Simulation summary

We ran DFT-LDA on the Vac$_{S}^{×}$ defect (next to 2 Sn and 1 W) in a sheet of SnW$_2$TaS$_8$ (36-atom cell, from the pure elements) (remark: doubtful: it includes the strain energy of another functional's geometry) and found that its formation energy is 1.07 eV.
When the Vac$_{N}^{×}$ defect (site 2 of 8) in Al$_4$GaSc$_3$N$_8$ in Cm, no. 8 (32-atom cell, from the pure elements) is calculated with DFT (PBEsol), the formation energy is 4.20 eV.
When Zn$_4$BeSe$_3$Te$_2$(100) surface in Imm2, no. 44 (4.0 Å film) is calculated with r2SCAN+SOC (remark: doubtful: it includes the strain energy of another functional's geometry), the surface energy is 0.29 J/m².
When InAlHf$_6$P$_2$ in Amm2, no. 38 is calculated with MACE-MPA-0 (machine-learned potential), the volume is 20.1 Å³ per atom.
We ran DFT (PBEsol) on Sn$_2$Au$_3$(010) surface in Fdd2, no. 43 (7.0 Å film) (remark: doubtful) and found that its density of states within about 0.2 eV of the Fermi level is 0.453 states/eV per atom.
We ran HSE06 hybrid DFT on FeGaGe in Fddd and found that its density of states within about 0.4 eV of the Fermi level is 0.306 states/eV per atom, its spin polarisation near the Fermi level is -5.65 % and its largest spin moment on one atom is 2.334 μB.
We ran DFT (PBEsol) on a (110) film of Al$_3$CuFe$_2$ (about 8 Å thick, with Ag for the outermost Cu) and found that its work function is 4.81 eV.
We ran HSE06 hybrid DFT on a neutral Sr vacancy in Sr4RuFe3O12 in P4/mmm (40-atom cell) (remark: doubtful: the cells may be in different spin or electronic states, so their differences needn't come from the stated change) and found that its density of states within about 0.4 eV of the Fermi level is 0.149 states/eV per atom, its spin polarisation near the Fermi level is 67.03 %, its net spin moment of the cell is 30 μB and its largest spin moment on one atom is 3.768 μB.
We ran MVS on the I$_{Te}$ defect in PtTe in R$\bar{3}$m, no. 166 (1 in 26) and found that its density of states within about 0.4 eV of the Fermi level is 0.410 states/eV per atom.
When Zn$_3$Cd$_2$MgO$_6$ in P31m, no. 157 is calculated with r2SCAN+D3(BJ), the mean electron effective mass is 0.20 electron masses.
We ran HSE06 hybrid DFT on Ru substituting for Ir in IrNi7 in Fm-3m (1 in 4) (remark: doubtful: the cell isn't fully relaxed) and found that its density of states within about 0.4 eV of the Fermi level is 0.390 states/eV per atom, its spin polarisation near the Fermi level is -57.23 %, its net spin moment of the cell is 31.8 μB and its largest spin moment on one atom is 1.812 μB.
We ran AM05 on the N$_{i}^{×}$ defect in TaHf$_2$VC$_4$ in R$\bar{3}$m, no. 166 (32-atom cell) and found that its density of states within about 0.4 eV of the Fermi level is 0.327 states/eV per atom.